First-principles data

## Rb2NbPdS4 [Fddd, orthorhombic]
r2SCAN+rVV10 results
splitting between the top valence band and the next same-spin band: 0.00 eV

## Cs2TlCrF6 [Fm-3m, cubic]
r2SCAN+U results
average volume per atom: 19.3 Å^3/atom

## NaCrPaS4 [Imma, orthorhombic]
r2SCAN results
net magnetization: 0.57 μ_B/atom

## CsKAs2 [Amm2, orthorhombic]
r2SCAN+rVV10 results
formation energy per atom: -0.54 eV atom⁻¹

## MgZr4S8 [C2/m]
HSE06 results
calculated electronic band gap: 0.00 eV

## K3Cu2NiBr9 [C2/m, monoclinic]
r2SCAN+U+rVV10 results
average volume per atom: 26.9 Å^3/atom

## NiRhCu6 [Amm2, orthorhombic]
r2SCAN results
average volume per atom: 11.7 Å^3/atom

## CsAg2TaTe4 [Ama2]
r2SCAN+rVV10 results
electric field gradient (EFG) V_zz at cesium nuclei: -2.83 ×10²¹ V/m²
asymmetry parameter η of the Cs EFG tensor: 0.48
Cs quadrupolar coupling magnitude: 0.235 MHz
highest Cs NQR frequency: 0.049 MHz
electric field gradient (EFG) V_zz at tantalum nuclei: -4.03 ×10²¹ V/m²
asymmetry parameter η of the Ta EFG tensor: 0.90